First-principles data

formula  symmetry  theory  electron effective mass [m_e]
RbYZnBr6  P312  r²SCAN+rVV10  0.74
Cs3Ho3US8  R-3m  r²SCAN+rVV10  4.70
Hf3O3N2  Cmc2_1  r²SCAN  1.60
Na3Ir(NO2)6  R-3m  r²SCAN  6.90